| compound | space group | system | theory | result | observed |
|---|---|---|---|---|---|
| orthorhombic Cu₄RaSe₄Sn | Amm2, #38 | - | HSE06 | calculated least direct gap 1.33 eV; density 6.53 g/cm³; energy above competing phases 41 meV/atom | - |
| rhombohedral HNSr₂ | R-3m, #166 | - | r²SCAN+rVV10 | calculated least direct gap 2.07 eV | - |
| rock-salt NSc | - | - | HSE06 | calculated least direct gap 2.00 eV; density 4.33 g/cm³ | smallest direct gap = 2.1 eV (rock-salt), density = 4.21 g/cm³ (cubic, theoretical (fully dense) density) |
| hexagonal B₃LaO₆ | P6₃, #173 | nonmagnetic calculation | PBE | calculated least direct gap 4.44 eV | - |
| trigonal K₂P₂Th | P-3m1, #164 | - | HSE06 | calculated least direct gap 1.93 eV | - |
| LiCaBi | Pnma | - | HSE06 | calculated least direct gap 1.08 eV; density 5.45 g/cm³; energy above competing phases -90 meV/atom | - |
| trigonal I₂O₃Si₂ | P321, #150 | - | PBE | calculated least direct gap 3.77 eV | - |
| CrVO5 | Cc | - | r²SCAN+U | calculated least direct gap 0.24 eV | - |
| orthorhombic As₂BaNi | Cmcm, #63 | - | HSE06 | calculated least direct gap 0.99 eV | - |
| cubic AgBa₂Bi | Fm-3m, #225 | - | HSE06 | calculated least direct gap 0.81 eV | - |
| monoclinic Fe₃LiO₅ | Cc, #9 | - | PBE | calculated least direct gap 0.95 eV | - |
| rhombohedral CsH₃ | R3m, #160 | - | HSE06 | calculated least direct gap 4.29 eV | - |
| Tl2PdSe2 | Pbam | - | HSE06 | calculated least direct gap 0.84 eV | - |
| rhombohedral GeI₃Tl | R3m, #160 | - | HSE06 | calculated least direct gap 1.44 eV | - |
| LaFeSiO5 | C2/c | - | r²SCAN | calculated least direct gap 1.26 eV | - |
| tetragonal AgFSSr | P4/nmm, #129 | - | HSE06 | calculated least direct gap 2.32 eV | - |